Formula, Case, Method, Remark, Result
α-cristobalite SiO₂(101) with a single-silanol density of 4.9 nm⁻², "gain peak (mostly the O-H stretch of OH bonded to Si) in the infrared difference spectrum (after less before, reacting groups only, field normal to the surface, 20 cm-1 line width) of the step Mo(CO)6 → Mo(CO)5* + CO, A_cell = 1.6 nm²", r2SCAN+rVV10, not checked against measurements; the product may have lower forms, "gain in integrated IR intensity per cell, taken as that of one line of matching height 44 km/mol"
"Ir_5/β-Si₃N₄(101̄0) with surface NH₂ and NH densities of 4.5 and 4.5 nm⁻², respectively", "putative global minimum, unreacted with the surface", DFT-PBEsol, the same calculation in r2SCAN+rVV10 missed its lab check; may include a change of the surface itself; rests on an intact structure that is metastable against reacting with the surface, energy per metal atom referenced to the bulk phase of the metal 3.00 eV; Eb = (E_slab + n E_atom − E_cluster/slab)/n 5.38 eV; reaction energy for dissociation into adsorbed fragments of 3 and 2 atoms 3.93 eV
amorphous In-Ga-Zn oxide (In:Ga:Zn = 1:3:2), "In atom (bonded to 4 O; 3.16 Å from the defect) at interstitial H (charge -1; as H on metal; nearest metals Zn at 1.7 Å, Zn at 2.1 Å, Ga at 2.5 Å, In at 3.2 Å and Zn at 3.4 Å)", LAK on r2SCAN geometries, "such values missed their lab check, which had only other elements; a learned potential made the glass; usually not the lowest form at this charge", ¹¹⁵In C_Q -297 MHz
H2 adsorbed on Rh(111) precovered with 7.0 Cl per nm², 1.01 nm² cell, optB88-vdW//rev-vdW-DF2, "a rough estimate, and no saddle", "penetration barrier through the adlayer, relative to the gas-phase molecule 0.21 eV"